DFT results

SiH(NMe2)3 adsorbed on bare anatase TiO2(101), coverage 0.86 per nm², intact; r2SCAN+rVV10 (remark: at best metastable, as a reacted form is lower in r2SCAN+rVV10); net Bader charge of the adsorbate 0.18 e; ΔE$_{vac}$ on adsorption -1.24 eV
a-InGaZnO (In:Ga:Zn = 1:1:4), Zn atom (with a share of the trapped electrons; neighbours O at 1.92 and 1.99 Å; nearest metal In at 2.63 Å; 1.77 Å from the defect) at an O vacancy holding one H (charge -1; as H on metal; the missing O was bonded to 1 In and 3 Zn; nearest metals Zn at 1.6 Å, Zn at 1.8 Å, In at 2.0 Å, Zn at 2.1 Å and Zn at 3.5 Å); r2SCAN ΔSCF (remark: not checked against measurements; a learned potential made the glass; it may ionize in a larger cell; metals trap two of the electrons, and in HSE06 such forms are almost never as stable as charge +1; without the cell's charged background, about 0.2 eV higher per unit of positive charge); ΔE$_{B}$(Zn 2p) with respect to the pristine-film Zn average 0.26 eV
clean AlN(10$\bar{1}$0) with adsorbed SF$_{6}$, coverage 1.08 per nm², reacted: split into SF3 (on N) and 3 × F (on Al), 3 S-F bonds opened; r2SCAN+rVV10 (remark: not checked against measurements; other products may be lower); adsorption energy of the reacted state relative to the gas-phase molecule (negative if exothermic) -5.55 eV
gaseous RhMeCl2, name: dichloro(methyl)rhodium; binary-encounter-Bethe (BEB) theory on Hartree-Fock orbitals with an ωB97M-V threshold (remark: not checked against measurements; Hartree-Fock's electronic state may differ from DFT's; a ground state's spin is unsure); Maxwellian EII rate coefficient at kT_e = 2 eV 2.3e-16 m³/s; Maxwellian EII rate coefficient at kT_e = 3 eV 2.2e-15 m³/s; Maxwellian EII rate coefficient at kT_e = 5 eV 1.6e-14 m³/s; Maxwellian EII rate coefficient at kT_e = 10 eV 8.9e-14 m³/s
atomic H adsorbed on Mo(110) precovered with 5.3 H per nm², 1.12 nm² cell; r2SCAN+rVV10//rev-vdW-DF2 (remark: the same calculation in rev-vdW-DF2 missed its lab check on clean surfaces); ΔE$_{f}$ (vs. H$_{2}$(g)) -1.00 eV; change in E$_{ads}$ with respect to the pristine surface (positive = less strongly bound) -0.18 eV
vitreous Ga$_{2}$O$_{3}$, reaction Ga-O + H2O → Ga-OH + H-O of one molecule with one Ga-O bond, at one 1.89 Å bond picked for a low transition state, with the attacked Ga bonded to 5 O, and the leaving O to 3 Ga at angles of 103° and 118° to the bond; rev-vdW-DF2 on r2SCAN+rVV10 geometries (remark: barely checked against measurements; a learned potential made the glass; other bonds change too; probably about 0.2 eV too low, to judge by coupled cluster on molecules; the search is unsure in glasses with a metal; next to no barrier is left with zero-point energy); activation energy E$_{a}$ from the lowest-energy pre-reaction state at the bond -0.01 eV
gaseous GeH2F, name: fluorogermyl radical; ωB97M-V without VV10//ωB97X-D3(BJ); net dipole moment 2.16 D
amorphous InGaZnO4 of low density (5.53 g/cm³), O atom (bonded to 1 In, 1 Ga and 1 Zn; 2.62 Å from the defect) at an O vacancy holding two H (charge 0; as two H on metals; the missing O was bonded to 2 In, 1 Ga and 1 Zn; nearest metals Ga at 1.7 Å, Zn at 2.1 Å, In at 2.5 Å, In at 2.8 Å and Ga at 2.9 Å); HSE06 on r2SCAN geometries (remark: such values missed their lab check; a learned potential made the glass); oxygen-17 quadrupolar coupling C_Q 5.03 MHz
bulk MgO (space group Fm-3m), etch reaction MgO(s) + 2 HCOOH(g) → Mg(HCOO)2(g) + H2O(g); HSE06-D3(BJ)//r2SCAN+rVV10 (remark: only r2SCAN+rVV10 has a lab check's verdict); overall reaction energy per atom removed 1.27 eV
unsupported 6-cation-layer ZrO$_{2}$ (001) slab cleaved from the tetragonal P42/nmc phase, indexed on a 3.6 × 3.6 × 5.2 Å cell, with 1 × (O replaced by 2 Cl) on each face per 26 Å² cell; r2SCAN on r2SCAN+rVV10 geometries (remark: not checked against measurements); E(parent bulk) − E(monoclinic P21/c bulk) 79.8 meV per cation
Zn substituting for one Cu atom in the first layer of the Cu(111) surface; r2SCAN+rVV10 on rescaled rev-vdW-DF2 geometries (remark: the same calculation in rev-vdW-DF2 missed its lab check on pure metals); E$_{sub}$ (Zn replacing Cu, solid Zn and Cu as references) -0.50 eV; segregation energy relative to the equivalent site 4.1 Å below the surface (negative if this site is favored) -0.26 eV
gas-phase reaction Al(C2H5)2(dmap) → Al(CH3N(CH2)CH2CH(CH3)O)(C2H5) + C2H6, dmap: 1-dimethylamino-2-propoxide; rev-vdW-DF2//PBE0-D3(BJ) (remark: the same calculation in ωB97M-V missed its lab check on main-group barriers); activation enthalpy at 298 K (one step) 201.3 kJ mol⁻¹